Q: What does TASK give for orthorhombic intermetallic Ta₃Pt₄Cu in #47?
A: The electronic density of states near the Fermi level (within about 0.2 eV) is 0.503 states/eV per atom.